Sn$_{3}$S$_{2}$Se$_{4}$ [Cm, no. 8], +1.5% biaxial strain parallel to (001), zero out-of-plane strain by r2SCAN+D3(BJ) → ⟨d$_{NN}$⟩ 2.647 Å, distance from sulfur to the closest atom in its first coordination shell 2.584 Å, longest center-to-vertex distance in the S coordination polyhedron 2.628 Å
Ag$_{2}$Ga$_{2}$TeSe$_{3}$ [C2, no. 5], lattice parameters set to Ag$_{2}$Al$_{2}$TeSe$_{3}$ values by HSE06 → ⟨d$_{NN}$⟩ 2.505 Å, ⟨d⟩ from the Ga site to its 4 NNs 2.473 Å
AuPbAs [P3m1, no. 156], lattice parameters set to AuSbAs values by r2SCAN → ⟨d$_{NN}$⟩ 2.665 Å, ⟨d⟩ from the Pb site to its 6 NNs 2.949 Å
ZnHg$_{3}$S$_{2}$Te$_{2}$ [R3m, no. 160], lattice parameters set to CdHg$_{3}$S$_{2}$Te$_{2}$ values by r2SCAN → ⟨d$_{NN}$⟩ 2.637 Å, ⟨d⟩ from the Zn site to its 4 NNs 2.696 Å
ZnGaNO [Pmc2$_{1}$, no. 26], lattice parameters set to ZnAlNO values by r2SCAN → ⟨d$_{NN}$⟩ 1.889 Å, ⟨d⟩ from the Ga site to its 4 NNs 1.879 Å
Ga$_{4}$AlPAs$_{4}$ [R3m, no. 160], -2.25% biaxial strain parallel to (0001), zero out-of-plane strain by HSE06 → ⟨d$_{NN}$⟩ 2.394 Å, distance from gallium to the closest atom in its first coordination shell 2.376 Å, longest center-to-vertex distance in the Ga coordination polyhedron 2.439 Å
Ag$_{2}$Ga$_{2}$S$_{3}$Te [C2, no. 5], +3% biaxial strain parallel to (001), zero out-of-plane strain by HSE06 → ⟨d$_{NN}$⟩ 2.442 Å, distance from tellurium to the closest atom in its first coordination shell 2.624 Å, longest center-to-vertex distance in the Te coordination polyhedron 2.810 Å
ZrTi$_{2}$HfO$_{8}$ [Cmmm, no. 65], lattice parameters set to ZrTi$_{2}$GeO$_{8}$ values by HSE06 → ⟨d$_{NN}$⟩ 1.932 Å, ⟨d⟩ from the Hf site to its 6 NNs 2.018 Å